Calculated properties

MACE-MPA-0 (machine-learned potential) gives Ta2VFe3 (P63/mmc) an energy of formation of -0.24 eV/atom.

hybrid DFT (HSE06) gives Li6TaBiO8 (Fmm2) (-1% uniaxial strain parallel to [010]) a volume of 9.7 Å³/atom.